{"formula": "non-crystalline InGaZnO4 formed by cooling at 3 kelvin per picosecond", "case": "O atom (neighbours Ga at 1.87 Å (which has 4 O), Ga at 1.91 Å (5 O), Zn at 2.15 Å (4 O), Zn at 2.24 Å (3 O); 3.17 Å from the defect) at an O vacancy (charge 0; the missing O was bonded to 1 Ga and 3 Zn; nearest metals Ga at 1.6 Å, Zn at 1.8 Å, Zn at 1.8 Å, Zn at 3.1 Å and Ga at 3.4 Å), 1 eV broadening, energy scale calibrated to ZnO's measured peak", "xc": "LAK with a full core hole on r2SCAN geometries", "remark": "such values missed their lab check; a learned potential made the glass", "onset energy of the oxygen K-edge NEXAFS spectrum at the 0.25 Mb level [eV]": 532.97, "centre of gravity of the oxygen K-edge X-ray absorption spectrum over 528–548 eV [eV]": 538.32, "E_peak (O K-edge XAS, peak 1 of 3) [eV]": 535.1, "energy of the 2nd of 3 maxima in the oxygen K-edge X-ray absorption spectrum [eV]": 537.7, "energy of the 3rd of 3 absorption maxima at the oxygen K edge [eV]": 544.1}